According to transition-state theory on rev-vdW-DF2//r2SCAN+rVV10 (no better than guessing on published processes), the initial uptake of bis(2,4-dimethylpentadienyl)ruthenium with no inhibitor on bare Ru(0001) vs. hydroxylated monoclinic ZrO2(-111) (4.5 bridging OH nm⁻²) (precursor pressure at the surface 10 Pa) (remark: this method missed its lab check on sticking probabilities; first steps on ideal surfaces, not a film's selectivity; this approach missed its lab check on selectivity; uptake on Ru(0001) may be too high; uptake on ZrO2 may be too high) has a log10 of the uptake selectivity for Ru(0001) over ZrO2 (ratio of rates) at 150 °C of 11.5, a log10 of the uptake selectivity for Ru(0001) over ZrO2 (ratio of rates) at 250 °C of 10.4 and a log10 of the uptake selectivity for Ru(0001) over ZrO2 (ratio of rates) at 350 °C of 9.5.